{"compound": "HfCs2Cl4Br2", "space_group": "C2/m", "method": "HSE06", "computed direct band gap [eV]": 5.091}
{"compound": "InNaO2", "space_group": "I-42d", "method": "r²SCAN+D3(BJ)", "remark": "doubtful: it relaxed to a cell whose proportions differ from the given one's by over 8%", "formation energy from the elements [eV per atom]": -1.7}
{"compound": "ZnTi4", "space_group": "I4/mmm", "method": "r2SCAN", "remark": "without LO-TO splitting", "highest Γ-point phonon frequency [1/cm]": 250}
{"compound": "Mg2Sr2BaO5", "space_group": "C2/m", "method": "PBEsol", "remark": "without LO-TO splitting", "highest Γ-point phonon frequency [1/cm]": 481}
{"compound": "CoMn", "space_group": "Pmma", "method": "HSEsol", "density of states N(E) averaged over approximately EF ± 0.2 eV [states/eV per atom]": 0.416, "mean carrier speed at the Fermi energy [10⁵ m/s]": 5.838}
{"compound": "AlSc2N3", "space_group": "Immm", "system": "+1.2% strain applied along the [010] axis", "method": "r2SCAN", "total energy per atom referenced to zero strain [meV/atom]": 1.300, "uniaxial stress (tension positive) [GPa]": 3.478}
{"compound": "Zn2Au4Y3La3", "space_group": "I4/mmm", "method": "r2SCAN", "mean atomic volume [Å3/atom]": 25}
{"compound": "CuPd", "space_group": "C2/m", "method": "PBEsol", "lowest ω_opt(Γ) (< 0 if imaginary) [1/cm]": 87.01}
{"compound": "Be3HgS2Se2", "space_group": "Pmm2", "method": "PBE0", "computed direct band gap [eV]": 3.153}
{"compound": "Re2CoGa", "space_group": "F-43m", "system": "on the lattice of Mn2CoGa", "method": "r2SCAN", "density of states N(E) averaged over approximately EF ± 0.2 eV [states/eV per atom]": 0.230, "mean carrier speed at the Fermi energy [10⁵ m/s]": 4.024, "spin polarization near EF [%]": 37.27, "highest spin moment of any atom [μB]": 1.553}
{"compound": "Ni2PdCu", "space_group": "P2/m", "method": "PBEsol", "mean atomic volume [Å3/atom]": 12}
{"compound": "Ga4Cu2Sc", "space_group": "R-3m", "system": "with the lattice vectors of ScIr2Ga4", "method": "PBEsol", "e-ph resistivity at 300 K (I ∥ ab) [uOhm cm]": 21.45, "phonon contribution to the c-axis resistivity at 300 K [uOhm cm]": 26.30, "electron-phonon mass enhancement parameter λ": 0.510, "electronic MFP λe (T = 300 K) [nm]": 6.228}
{"compound": "CuF3", "space_group": "C2/m", "system": "(001)-plane biaxial strain: -0.8%", "method": "r²SCAN+D3(BJ)", "length of lattice vector a [angstrom]": 4.957, "unit cell dimension b [angstrom]": 8.574, "c-axis lattice parameter [angstrom]": 4.759, "mass density [g/cm^3]": 4.212, "average nearest-neighbor distance [angstrom]": 1.892, "minimum first-shell distance around Cu [angstrom]": 1.891}
{"compound": "In4AsSb3", "space_group": "I-42m", "method": "PET-OMat-S (machine-learned potential)", "formation energy from the elements [eV per atom]": -0.1}
{"compound": "TeSeO6", "space_group": "R-3", "system": "-1.2% strain applied along the [0001] axis", "method": "rev-vdW-DF2", "total energy per atom referenced to zero strain [meV/atom]": 0.930, "uniaxial stress (tension positive) [GPa]": -2.204}
{"compound": "BAl4As4Sb", "space_group": "I-4m2", "method": "PET-OMAD-S+D3(BJ) (machine-learned potential)", "remark": "without LO-TO splitting", "highest Γ-point phonon frequency [1/cm]": 561}